Calculated properties

PBEsol run on TiCuSi in Pnma, r2SCAN structure, axes b < a < c finished: resistivity–mean free path product for transport along a, constant-λ approximation = 12.4 ×10⁻¹⁶ Ω m², b-axis ρ₀λ figure of merit in the constant-mean-free-path approximation = 24.8 ×10⁻¹⁶ Ω m², c-axis ρ₀λ figure of merit in the constant-mean-free-path approximation = 23.7 ×10⁻¹⁶ Ω m², ρ·λ (constant-MFP model, with ρ taken as 3/Tr σ) = 18.4 ×10⁻¹⁶ Ω m²
HSE06 run on monoclinic HfO2, Re_Hf, spin magnetic moments of 1 and 0 μB in charge states -4 and -5, respectively (remark: an unsure charge correction) finished: total mass-weighted distortion ΔQ (-4/-5) = 2.35 amu^½ Å, maximum atomic displacement between charge states -4 and -5 = 0.13 angstrom